At the RPBE ΔSCF on r2SCAN+rVV10 geometries level, a surface Co atom (bonded to H and 9 Co; level with the adsorbate-free surface's top heavy atom; one of 3 alike) beside reacted HI (split into I (on Co) and H (on Co)) on adsorbate-free Co(0001) (coverage 1.19 × 10¹⁴ cm⁻²) (remark: its lab check passed, but had no case like this; other products may be lower; about the mean of a spin-split line) shows a Co 2p3/2 chemical shift referenced to the substrate's own Co 2p3/2 line of -0.13 eV.